Simulation summary

When NiTa2S5 (Cmcm) is calculated with r²SCAN, the volumetric mass density is 5.81 g/cm^3, the energy above the convex hull of competing phases is -17 meV atom⁻¹, the cohesive energy (E_coh) is 5.49 eV/atom and the DOS(EF) is 0.08 per eV per atom.

We ran GGA-PBE on RuCrSr2O6 (R-3) and found that its volumetric mass density is 5.93 g/cm^3, its energy above the convex hull of competing phases is 73 meV atom⁻¹ and its cohesive energy (E_coh) is 5.40 eV/atom.

When SnPbSeS (Pmc2_1) is calculated with r2SCAN+rVV10, the volumetric mass density is 6.85 g/cm^3, the energy above the convex hull of competing phases is 15 meV atom⁻¹ and the cohesive energy (E_coh) is 3.67 eV/atom.

We ran r²SCAN on FeP4 (iron tetraphosphide) (C222_1) and found that its volumetric mass density is 4.24 g/cm^3, its energy above the convex hull of competing phases is 27 meV atom⁻¹ and its cohesive energy (E_coh) is 3.97 eV/atom. In the lab, it shows a density of 4.22 g/cm³ (orthorhombic high-pressure (p), 298 K, X-ray density).

We ran r²SCAN on TlLu3N (Pm-3m) and found that its volumetric mass density is 12.24 g/cm^3, its energy above the convex hull of competing phases is -45 meV atom⁻¹, its cohesive energy (E_coh) is 5.04 eV/atom and its DOS(EF) is 0.36 per eV per atom.

We ran r²SCAN on Pd2CoFe (I4/mmm) and found that its volumetric mass density is 10.13 g/cm^3, its energy above the convex hull of competing phases is 69 meV atom⁻¹, its cohesive energy (E_coh) is 4.48 eV/atom and its DOS(EF) is 0.45 per eV per atom.

When Fe3K2Se4 (Ibam) is calculated with r²SCAN, the volumetric mass density is 4.30 g/cm^3, the energy above the convex hull of competing phases is 0 meV atom⁻¹ and the cohesive energy (E_coh) is 3.69 eV/atom.

When GdAgAl3 (I4mm) is calculated with r²SCAN, the volumetric mass density is 5.81 g/cm^3, the energy above the convex hull of competing phases is 2 meV atom⁻¹, the cohesive energy (E_coh) is 3.93 eV/atom and the DOS(EF) is 0.25 per eV per atom.

When Na2ReCl6 (P-1) is calculated with r2SCAN+rVV10, the volumetric mass density is 3.53 g/cm^3, the energy above the convex hull of competing phases is 100 meV atom⁻¹ and the cohesive energy (E_coh) is 3.41 eV/atom.

When PtAcSb (P2_13) is calculated with r2SCAN+rVV10, the volumetric mass density is 10.49 g/cm^3, the cohesive energy (E_coh) is 5.44 eV/atom and the DOS(EF) is 0.008 per eV per atom.

We ran r²SCAN on CaSc2O4 (calcium scandate) (Cmcm) and found that its volumetric mass density is 3.89 g/cm^3, its energy above the convex hull of competing phases is 16 meV atom⁻¹ and its cohesive energy (E_coh) is 6.75 eV/atom. In the lab, CaSc2O4 (Pnma) shows a density of 3.89 g/cm³.

When Co2Ba2O5 (I4/mmm) is calculated with r²SCAN, the volumetric mass density is 6.31 g/cm^3, the cohesive energy (E_coh) is 5.02 eV/atom and the DOS(EF) is 0.30 per eV per atom.

We ran r²SCAN on GaAuTi (P6_3/mmc) and found that its volumetric mass density is 10.60 g/cm^3, its energy above the convex hull of competing phases is 3 meV atom⁻¹, its cohesive energy (E_coh) is 4.11 eV/atom and its DOS(EF) is 0.54 per eV per atom.

We ran r2SCAN+rVV10 on BaP3 (C2/m) and found that its volumetric mass density is 3.89 g/cm^3, its energy above the convex hull of competing phases is -41 meV atom⁻¹ and its cohesive energy (E_coh) is 4.07 eV/atom.

When Mo2O3 (R-3c) is calculated with HSE, the volumetric mass density is 7.78 g/cm^3.

We ran GGA-PBEsol on GaFe3F12 (R-3c) and found that its volumetric mass density is 3.77 g/cm^3.